Crystal, Symmetry, System, Functional, Remark, Result
MgSc2Se2Te2, #5, -, DFT-PBEsol, -, wavenumber of the lowest-lying optical phonon at the Brillouin zone centre (negative if imaginary) 42.54 1/cm; mean high-frequency relative permittivity 6.465; zero-frequency electronic refractive index (directional average) 2.542
Al3In4P6Sb, #160, -, PET-OMat-S (machine-learned potential), -, wavenumber of the lowest-lying optical phonon at the Brillouin zone centre (negative if imaginary) 31.16 1/cm
CoMn5Si6, #71, -, DFT-PBEsol, not the ground state, wavenumber of the lowest-lying optical phonon at the Brillouin zone centre (negative if imaginary) 117.1 1/cm
CaGeHg, #129, -, PET-MAD-S 1.6 (machine-learned potential), -, wavenumber of the lowest-lying optical phonon at the Brillouin zone centre (negative if imaginary) 63.30 1/cm
AsKNaRb, #186, -, SOGGA, -, wavenumber of the lowest-lying optical phonon at the Brillouin zone centre (negative if imaginary) 46.73 1/cm
N4NbTi2Zr, #160, -, SevenNet-0 (machine-learned potential), -, wavenumber of the lowest-lying optical phonon at the Brillouin zone centre (negative if imaginary) 105.2 1/cm
CrCu3, #221, -, BEEF-vdW, not the ground state, wavenumber of the lowest-lying optical phonon at the Brillouin zone centre (negative if imaginary) 149.7 1/cm
Br4IIn5, #12, -, PET-MAD-S 1.6 (machine-learned potential), -, wavenumber of the lowest-lying optical phonon at the Brillouin zone centre (negative if imaginary) 22.32 1/cm
BaNbSbO6, P312, -, PET-OMAD-S (machine-learned potential), -, wavenumber of the lowest-lying optical phonon at the Brillouin zone centre (negative if imaginary) 79.49 1/cm
As2NbTa, #44, -1.2% biaxial strain parallel to (001), DFT-PBEsol, -, wavenumber of the lowest-lying optical phonon at the Brillouin zone centre (negative if imaginary) 135.4 1/cm
GeNTi2, #194, -, SevenNet-l3i5 (machine-learned potential), -, wavenumber of the lowest-lying optical phonon at the Brillouin zone centre (negative if imaginary) 75.65 1/cm
C10H8Br2I2Sb2Pt, #2, -, rVV10, -, wavenumber of the lowest-lying optical phonon at the Brillouin zone centre (negative if imaginary) 26.52 1/cm
C14N2H6SeS, #1, -, rVV10, -, wavenumber of the lowest-lying optical phonon at the Brillouin zone centre (negative if imaginary) 52.47 1/cm
Pd2Tl3Y, #191, -, DFT-PBEsol, -, wavenumber of the lowest-lying optical phonon at the Brillouin zone centre (negative if imaginary) -59.92 1/cm
Al2HfO6Sr, #187, -, PET-OMat-S (machine-learned potential), -, wavenumber of the lowest-lying optical phonon at the Brillouin zone centre (negative if imaginary) -327.4 1/cm
Ba2GaO6Ta, #225, -, PET-MAD-S 1.6 (machine-learned potential), -, wavenumber of the lowest-lying optical phonon at the Brillouin zone centre (negative if imaginary) 137.4 1/cm
YZnAl, Imm2, -, PET-MAD-S 1.6 (machine-learned potential), -, wavenumber of the lowest-lying optical phonon at the Brillouin zone centre (negative if imaginary) 75.67 1/cm
Ag2PbS3, #9, -, PET-OMat-S (machine-learned potential), -, wavenumber of the lowest-lying optical phonon at the Brillouin zone centre (negative if imaginary) 24.29 1/cm
Br6In2NaY, #146, -, PET-OMat-S (machine-learned potential), -, wavenumber of the lowest-lying optical phonon at the Brillouin zone centre (negative if imaginary) 36.52 1/cm
Cu5Hg, #65, -, DFT-r2SCAN, -, wavenumber of the lowest-lying optical phonon at the Brillouin zone centre (negative if imaginary) 81.60 1/cm
Sc2AlN3, Cm, -, MACE-MPA-0 (machine-learned potential), -, wavenumber of the lowest-lying optical phonon at the Brillouin zone centre (negative if imaginary) 132.0 1/cm
O3PbZn2, #71, -, DFT (LDA), -, wavenumber of the lowest-lying optical phonon at the Brillouin zone centre (negative if imaginary) -114.3 1/cm
platinum(II) sulfide (PtS), #131, "+1.5% biaxial strain parallel to (001), zero out-of-plane strain", DFT-r2SCAN, -, wavenumber of the lowest-lying optical phonon at the Brillouin zone centre (negative if imaginary) 105.7 1/cm
CuPd2Sc3, #164, -, MACE-MPA-0 (machine-learned potential), -, wavenumber of the lowest-lying optical phonon at the Brillouin zone centre (negative if imaginary) 54.34 1/cm